{"compound": "GaMe3 adsorbed on Si(100)-(2×1), with one H on each dimer atom", "system": "coverage 0.85 per nm², intact", "method": "HSE06-D3//r2SCAN+rVV10", "remark": "not checked against measurements; at best metastable, as a reacted form is lower in r2SCAN+rVV10", "adsorbate binding energy Eb (more negative = stronger binding) [eV]": -0.58}
{"compound": "SiH4 adsorption complex on hydroxylated m-ZrO2(-111) (2.3 terminal OH/nm², 2.3 bridging OH/nm², 2.3 H2O/nm²)", "system": "non-dissociative adsorption, θ = 0.75 nm⁻²", "method": "HSE06-D3//r2SCAN+rVV10", "remark": "not checked against measurements", "adsorbate binding energy Eb (more negative = stronger binding) [eV]": -0.46}